Calculated properties

* BaS2 in C2/c: r2SCAN+D4 G_VRH 14.37 GPa, isotropic Young's modulus in the Voigt–Reuss–Hill (VRH) scheme 38.40 GPa, VRH Poisson's ratio 0.336, polycrystalline longitudinal sound velocity 3.920 km s⁻¹, aggregate shear-wave velocity VS 1.947 km s⁻¹, Debye temperature (elastic) 210.7 K
* In2S in Pn-3m: DFT-PBE density ρ 3.055 g/cc, mean nearest-neighbour distance 2.848 Å, a 6.577 Å, ⟨dNN⟩ (In site, 2-fold coordination) 2.848 Å; vs experimental value: In2S (phase not stated): density 5.87 g/cm³
* Ag3Pd3Mn2 in I4mm, uniaxial strain ε = -0.75% along [001]: DFT-PBE mean transverse strain ε_trans 0.293 %
* GeSc2Te4, sheet, +2.4% uniaxial strain along the shortest lattice vector, other dimensions fixed: WC (remark: doubtful) me* 0.39 m₀
* PtCo2Fe in Fm-3m: DFT-r2SCAN total magnetic moment per atom 1.83 μB/atom
* ordered Zn2Ge0.5Si0.5O4 in I-4: SevenNet-0 (machine-learned potential) (remark: without LO-TO splitting) ω_max(Γ) 855 1/cm
* ZrSSe in C2/m, uniaxial strain ε = +0.75% along [010]: HSE06@PBE calculated energy band gap 1.22 eV; vs experimental value: ZrSSe (P-3m1): band gap 1.46 eV (single crystal, n-type, approximate)
* Heusler TiMnCo2: DFT-PBE total magnetic moment per atom 1.23 μB/atom
* B3PAs2 in Imm2, +2.4% biaxial strain in the (100) plane, other dimensions held: PBEsol+D3(BJ) ΔE vs. the undeformed cell 17.55 meV per atom, avg. in-plane stress (+ = tension) 8.965 GPa
* HfHg2Se4 in I-4: RPBE hole effective mass (harmonic mean over directions) 1.166 m₀, G_VRH 9.20 GPa, isotropic Young's modulus in the Voigt–Reuss–Hill (VRH) scheme 23.38 GPa, stiffness matrix element C11 27.45 GPa, stiffness matrix element C12 14.56 GPa
* xanthoconite silver orthothioarsenite, -3% strain along [001], no Poisson relaxation: DFT (LDA) hole effective mass (harmonic mean over directions) 0.799 m₀
* ordered Cs0.5K0.5Br in R-3m, 2 GPa: PET-OMAD-S (machine-learned potential) K0 23 GPa